First-principles data

When aqueous [Ce(C6H8N3O2)(H2O)7]²⁺ (tricapped trigonal prismatic, doublet, ligand bound by 1 amine N and 1 carboxyl O, protonated at ring N; ligand, in any protonation state: L-histidinate) is calculated with ωB97M-V/SMD//B3LYP-D4 with 12 explicit outer waters, the total intrinsic atomic orbital charge on the outer waters is 0.34 e. We ran harmonic transition-state theory on r²SCAN+rVV10//rev-vdW-DF2 on HCOOH* → CHOH* + O* on acac-precovered Rh(211) (1.7 acac/nm²) (1.78 nm² cell, acac: acetylacetonate) (remark: the same calculation in rev-vdW-DF2 missed its lab check on clean surfaces' barriers; any barrier to entering the layer is left out; the slab's lower magnetic state isn't used) and found that its log10 of the reaction probability per collision from the gas (300 °C, if the layer doesn't block it) is -3.4. When a cluster of 2 Mg atoms on the 2×1-reconstructed Si(100) surface with one H adsorbed on each dimer atom (lowest-energy structure found, unreacted with the surface) is calculated with r²SCAN+rVV10 (remark: this method missed its lab check), the energy per atom relative to the bulk metal is 1.36 eV and the binding energy per atom against free atoms (positive if bound) is 0.46 eV. When cubic SiC [F-43m, No. 216] (under equibiaxial tensile strain in the (100) plane, relaxed along the normal) is calculated with DFT-PBEsol, the mean in-plane true stress (at 24% biaxial strain) is 49.8 GPa, the mean in-plane true stress (at 26% biaxial strain) is 50.7 GPa and the mean in-plane true stress (at 28% biaxial strain) is 48.8 GPa. We ran rev-vdW-DF2 on the band of the O-C stretch of CH3 bonded to O (2 modes per cell) at the reacting site after the step O-H* + SiPh(OMe)3 → O-SiPh(OMe)2* + MeOH on OH-terminated α-Al$_{2}$O$_{3}$(0001) with 15.3 bridging OH nm⁻² (lateral cell size 1.4 nm²) (remark: not checked against measurements; the product may have lower forms) and found that its infrared intensity (per cell, field normal to the surface) is 82 km/mol. When substitutional Re on the Ti site in amorphous TiB$_{2}$ (mean of the per-site values) is calculated with PBEsol on r²SCAN geometries (remark: not checked against measurements; a learned potential made the glass; some hops differ from the host atom's; sites were chosen for an easy hop of the host's atom), the binding energy to a neighbouring Ti vacancy (positive if they attract) is -0.01 eV and the activation energy of the vacancy hop relative to Ti's own (barrier difference less binding) is 0.62 eV. When silicon on the hafnium site near the interface of o-Hf$_{0.5}$Zr$_{0.5}$O$_{2}$(100) on a-SiO$_{2}$ (orthorhombic Hf$_{0.5}$Zr$_{0.5}$O$_{2}$, 6.3 Å from interface 1, O CN = 7) is calculated with hybrid DFT (HSE06) (remark: one site in one model; involves a charge at which the stack's own anions bond to each other; this method missed its lab check), the effective correlation energy U (charge +1) is -0.29 eV. When Hf(OtBu)4 adsorbed on Si0.5Ge0.5(100)-(2×1), with one H on each dimer atom (coverage 0.41 × 10¹⁴ cm⁻², molecular state) is calculated with ωB97M-V//r²SCAN+rVV10 (remark: not checked against measurements; one random arrangement of the alloy), the adsorption energy (negative if bound) is -0.91 eV. We ran LAK on r²SCAN geometries on a Zn atom (bonded to 5 O; to 4 O without the defect; 3.13 Å from the defect) at interstitial H (charge -1; as a hydroxyl; nearest metals Zn at 2.4 Å, Zn at 2.6 Å, In at 2.7 Å, In at 2.8 Å and In at 2.8 Å) in amorphous In-Zn oxide (In:Zn = 2:1) (remark: such values missed their lab check; a learned potential made the glass; it may ionize in a larger cell; metals trap two of the electrons, and in HSE06 such forms are almost never as stable as charge +1; the sign means little, as η is near 1) and found that its quadrupole coupling C_Q of ⁶⁷Zn is -30.2 MHz. When polar o-HfO$_{2}$ with 12.5% of the cations replaced by La and 3.12% of the O sites left vacant as compensation ((001) thin film, in-plane biaxial strain 0%, one Hf$_{28}$La$_{4}$O$_{62}$ quasirandom supercell, homogeneous ferroelectric switching along the Pbcm path in which O²⁻ penetrates the cation planes) is calculated with DFT (LDA) (remark: not checked against measurements; includes an atom's hop to another site), the switching barrier is 187.3 meV per formula unit, the energy of the reversed state relative to the start, with the dopants left in place is 55.5 meV per formula unit and the spontaneous polarization (half the charge switched along c) is 75.2 μC/cm². When Ti on Hf's site next to Y on Hf's site in HfZrO4 [Pc] (polar orthorhombic phase, Hf and Zr in alternate (001) planes, charge -1, atom: Ti with 7 O at 1.82 to 2.50 Å, part of the defect) is calculated with DFT (r2SCAN), the Bader charge of Ti (ground state) is 2.31 e. When a Ga atom (bonded to 4 O; 2.89 Å from the defect) at interstitial H (charge +1; as a hydroxyl; nearest metals Ga at 2.2 Å, Zn at 2.3 Å, Zn at 2.3 Å, Zn at 2.7 Å and Zn at 2.8 Å) in amorphous In-Ga-Zn oxide (In:Ga:Zn = 1:3:6) is calculated with HSE06 on r²SCAN geometries (remark: such values missed their lab check; a learned potential made the glass; includes a lasting rearrangement of the glass), the quadrupole coupling C_Q of ⁷¹Ga is -26.3 MHz. We ran hybrid DFT (HSE06) on Hf-site Al complexed with Hf-site W (AlHf–WHf) in monoclinic HfO$_{2}$ [P2$_{1}$/c, No. 14] (charge 0, spin 1/2, about C1 symmetry, nucleus: W with 7 O at 1.93 to 2.20 Å, part of the defect and with the most spin) and found that its net spin on the atom (in its Voronoi cell) is 0.749 electrons, its net s spin on the atom (in its PAW sphere) is 0.040 electrons, its net p spin on the atom (in its PAW sphere) is 0.003 electrons and its net d spin on the atom (in its PAW sphere) is 0.730 electrons. When the reaction As-Se + HF → As-F + H-Se of one molecule with one As-Se bond in As$_{2}$Se$_{3}$ in the amorphous state (site selected as typical, As–Se distance 2.41 Å, first shell of 3 Se for the attacked As and 2 As for the leaving Se, As–Se–As = 94°) is calculated with rev-vdW-DF2 on r²SCAN+rVV10 geometries (remark: barely checked against measurements; a learned potential made the glass; probably about 0.2 eV too low, to judge by coupled cluster on molecules; the highest of 2 saddles), the transition-state energy (relative to the free gas and the empty glass) is 0.86 eV and the activation barrier (from the molecule's lowest state beside the bond) is 1.26 eV. We ran rev-vdW-DF2 on the reaction Sc(Me-amd)3* → Sc(CH3NC(CH3)NCH2)(Me-amd)2* + H* on Al/Sc-terminated Al3Sc(111) precovered with 2.5 CH3CH(CH2)CH3 per nm² (2.03 nm² cell, Me-amd: N,N'-dimethylacetamidinate) and found that its C-H distance in the transition state (breaking bond) is 1.70 Å, its magnitude of the transition state's imaginary frequency (rigid slab) is 763 cm-1, its net Bader charge on the adsorbate in the transition state is -1.35 e and its zero-point correction to the forward barrier is -0.24 eV. We ran binary-encounter-Bethe (BEB) theory on G0W0 levels//ωB97X-D3(BJ) on gaseous SeH(NH2) (name: amidohydridoselenium) (remark: not checked against measurements) and found that its total electron-impact ionization cross section at 10 eV is 0.163 Å², its total electron-impact ionization cross section at 12 eV is 0.757 Å², its total electron-impact ionization cross section at 15 eV is 1.84 Å², its total electron-impact ionization cross section at 20 eV is 3.58 Å², its total electron-impact ionization cross section at 30 eV is 5.85 Å² and its total electron-impact ionization cross section at 50 eV is 7.47 Å².